Computed values

crystal; space group; system; experiment; functional; remark; result
Fe-Co-Ni compound Fe2Co3Ni3; P4mm; -; -; LAK; -; "density of states within about 0.2 eV of the Fermi level 0.531 states/eV per atom; spin polarisation near the Fermi level -56.10 %; largest spin moment on one atom 3.057 μB"
niobium nickel silicide (NbNiSi4); F222; at 8 GPa; -; SCAN; -; density of states within about 0.2 eV of the Fermi level 0.626 states/eV per atom
lead molybdenum selenide (PbMoSe4); P3m1; using the SnMoSe4 cell parameters; -; DFT (LDA); -; density of states within about 0.2 eV of the Fermi level 0.736 states/eV per atom
L12 Fe3Ga; -; biaxially strained by -1.5% in the (001) plane; unstrained Fe3Ga (Fm-3m): ordered moment 2.18 μB (for Fe, 298 K, site D); DFT (PBE); -; "density of states within about 0.2 eV of the Fermi level 0.505 states/eV per atom; mean Fermi velocity 2.744 10⁵ m/s; spin polarisation near the Fermi level -14.83 %; largest spin moment on one atom 2.352 μB"
CrBr2; P42/mnm; at 3 GPa; -; DFT (LDA); -; "density of states within about 0.2 eV of the Fermi level 0.321 states/eV per atom; spin polarisation near the Fermi level 100 %; largest spin moment on one atom 4.027 μB"
rocksalt scandium monosulphide; -; biaxially strained by +1% in the (001) plane; -; SCAN; -; "density of states within about 0.2 eV of the Fermi level 0.526 states/eV per atom; mean Fermi velocity 7.337 10⁵ m/s; energy relative to the unstrained cell 1.688 meV/atom; mean in-plane stress, positive in tension 2.453 GPa"
cobalt palladium nickel germanide (CoPdNi2Ge4); Pm; -; -; DFT (PBEsol); -; density of states within about 0.2 eV of the Fermi level 0.327 states/eV per atom
tin lead silicide (SnPb3Si); R3m; -; -; LAK; -; density of states within about 0.2 eV of the Fermi level 0.165 states/eV per atom
Ca2BiNbO6; P4/mmm; -; -; DFT (PBEsol); doubtful; density of states within about 0.2 eV of the Fermi level 0.146 states/eV per atom
zincblende gallium bismide; F-43m; +0.5% strain applied along the [110] axis; -; PBEsol+SOC; -; "density of states within about 0.2 eV of the Fermi level 0.123 states/eV per atom; energy relative to the unstrained cell 0.120 meV/atom; uniaxial stress, positive in tension 0.254 GPa"
hcp cobalt metal; -; biaxially strained by +0.8% in the (0001) plane; unstrained Co (P63/mmc): ordered moment 1.72 μB (for Co, 0 K, neutron diffraction); DFT (r2SCAN); -; "density of states within about 0.2 eV of the Fermi level 0.772 states/eV per atom; mean Fermi velocity 3.599 10⁵ m/s; spin polarisation near the Fermi level -67.49 %; largest spin moment on one atom 1.901 μB; energy relative to the unstrained cell 1.992 meV/atom; mean in-plane stress, positive in tension 3.852 GPa"
Ag-Ni-In compound AgNi4In; P-6m2; -; -; DFT (PBEsol); doubtful; density of states within about 0.2 eV of the Fermi level 0.837 states/eV per atom
Mn-Fe-Ni-Pd compound MnFeNi4Pd2; P-4m2; -; -; DFT (PBE); -; "density of states within about 0.2 eV of the Fermi level 0.700 states/eV per atom; spin polarisation near the Fermi level -44.26 %; largest spin moment on one atom 3.504 μB"
cubic perovskite CaNbO3; -; -; -; DFT (r2SCAN); doubtful; density of states within about 0.2 eV of the Fermi level 0.236 states/eV per atom
ordered Ga0.5Al0.5P0.5Sb0.5; R3m; biaxially strained by -2.25% in the (0001) plane; -; DFT (LDA); doubtful: the average over energy may be far from the value at the Fermi level itself, and can even change the other way; density of states within about 0.2 eV of the Fermi level 0.045 states/eV per atom
ordered Sn0.5Ge0.1Si0.4; R3m; biaxially strained by -2% in the (11-20) plane; -; DFT (PBE); -; density of states within about 0.2 eV of the Fermi level 0.155 states/eV per atom